{"compound": "α-cristobalite SiO2(101) with 4.9 single silanols per nm²", "system": "O atom (in C2H6InO3; bonded to C and O) of the adsorbed product of the step O-InMe2* + O3 → O-InMe(CH2-OOOH)* (earlier: InMe3 binds at O-H and loses Me as CH4), coverage 0.61 per nm²", "method": "PBEsol ΔSCF on r2SCAN+rVV10 geometries", "remark": "its lab check passed, but had no case like this; the product may have lower forms", "EB(O 1s) (adsorbate-free surface E_vac = 0, calibrated to one experimental line) [eV]": 539.21, "O 1s chemical shift referenced to the substrate's own O 1s line [eV]": 1.27}